DFT results

Crystal & Symmetry & Method & Enthalpy of formation [eV atom⁻¹] \\
\hline
PtIr$_3$Ge$_4$ & Pm & DFT (PBE) & -0.32 \\
Ti$_2$TaAg$_3$ & P4/mmm & DFT-LDA & 0.11 \\